Calculations on the recoil ejection of GeO from the surface of bare p(2×2) buckled-dimer (100) surface of germanium modified by adding 6.3 oxygen atoms per square nanometer (kick along the outward normal to the group GeO as a whole with ligands that it shared with its neighbours, which has 1 Ge-O and 1 O-Ge bonds to the surface and whose Ge is outermost, 1.28 nm² cell at 0 K, one trajectory after a recoil of 7.037 eV) with r2SCAN molecular dynamics yield a net spin moment inside the atomic spheres of the GeO at 14.9 fs of 0.00 μB, a net spin moment inside the atomic spheres of the GeO at 32.14 fs of 0.00 μB, a net spin moment inside the atomic spheres of the GeO at 56.14 fs of 0.00 μB, a net spin moment inside the atomic spheres of the GeO at 86.14 fs of 0.00 μB, a net spin moment inside the atomic spheres of the GeO at 125.14 fs of 0.00 μB and a net spin moment inside the atomic spheres of the GeO at 170.14 fs of 0.00 μB.